DFT results

Crystal  Space group  Case  Functional  E_vac − EF [eV]
LuO4W(010) surface  P2/c, monoclinic  5.5 Å film  DFT (PBEsol)  3.62
C2V3(010) surface  Cmcm, orthorhombic  18.6 Å film  hybrid DFT (HSE06)  4.71
Bi2OSc4(100) surface  I4/mmm, tetragonal  10.7 Å film  HISS  3.43
AlTaTi(10-10) surface  P6_3/mmc, hexagonal  11.8 Å film  SCAN+rVV10  4.00